## ScNiRhIr (space group Pmmm, no. 47)
r2SCAN results
Sc 3d PDOS per atom integrated over occupied states: 1.9
occupied Sc 3d band centre relative to E$_F$: -2.71 eV
Ni 3d PDOS per atom integrated over occupied states: 8.8
occupied Ni 3d band centre relative to E$_F$: -1.79 eV
Rh 4d PDOS per atom integrated over occupied states: 8.3
occupied Rh 4d band centre relative to E$_F$: -2.69 eV

## MgCu2Zn9 (space group P6/mmm)
r2SCAN results
volume-normalised absorption cross-section of a small spherical particle in water over 400–700 nm: 8.6 μm²/μm³
volume-normalised absorption cross-section of a small spherical particle in water over 700–1350 nm: 2.7 μm²/μm³

## Yb$_3$Ge$_8$ (space group P$\bar{1}$, no. 2)
r2SCAN results
mean ε2 over 800–2500 nm (interband only, no Drude term): 27

## SrRu4As12 (space group Im-3)
r2SCAN results
Sr 4d PDOS at E$_F$ (states/eV/Sr atom): 0.085
Ru 4d PDOS at E$_F$ (states/eV/Ru atom): 0.56
As 4s PDOS at E$_F$ (states/eV/As atom): 0.003
As 4p PDOS at E$_F$ (states/eV/As atom): 0.18